Simulation summary

Compound, Space group, System, Functional, Result
CuNb2Si2, "Immm, orthorhombic", -, HSE06, lowest optical phonon frequency at Γ (imaginary shown as negative) 133.0 1/cm
KLaO4RbY, "P2/m, monoclinic", -, CAM-B3LYP, calculated band gap Eg 8.0 eV
Mn6N, "P-31m, trigonal", +0.8% (0001) biaxial strain, r²SCAN+rVV10, V/N 10 A^3/atom
NaO8W2Y, "I-4, tetragonal", -, HSE06, lowest optical phonon frequency at Γ (imaginary shown as negative) 84.09 1/cm